formula; case; functional; nearest-neighbour Gd–Se distance, charge state +1 [Å]; Gd displacement from the ideal lattice site, charge state +1 [Å]
clausthalite (PbSe); Gd_{Pb}; DD-RSH-CAM; 2.92; 0.00